According to HISS, an O vacancy near the interface of SiO2 on Si3N4 (d = 1.5 Å from interface 1 into a-SiO2, local coordination 2 × Si) (remark: one site in one model; one charge is only metastable; includes a wider rearrangement of the stack; the carrier is trapped on other atoms nearby; the same calculation in HSE06 missed its lab check) has a transition level above valence band of amorphous Si3N4 (+1/0) of -0.61 eV.